| formula | symmetry | method | result |
|---|---|---|---|
| Na2H2I3Br | Fmm2 | r2SCAN | volume 28.4 Å³ per atom |
| NiAuSb | F$\bar{4}$3m | PBEsol | resistivity at 300 K 11.8 μΩ cm |
| GaLuCO | R$\bar{3}$m | DD-RSH-CAM | calculated smallest direct gap 2.569 eV |
| Au2In2SnSb | R3m | PET-OMat-S (machine-learned potential) | shear modulus (Hill average) 6.32 GPa; Young's modulus (Hill average) 18.34 GPa; elastic constant C11 73.77 GPa; elastic constant C12 60.79 GPa; elastic constant C13 53.45 GPa; elastic constant C33 73.21 GPa |